PbThTe (P4/nmm) by r2SCAN+rVV10 => B 75 GPa, shear modulus G 41 GPa, elastic modulus 105 GPa
YAgSb₂ (P4/nmm) by r2SCAN => volume per atom 24.6 Å^3/atom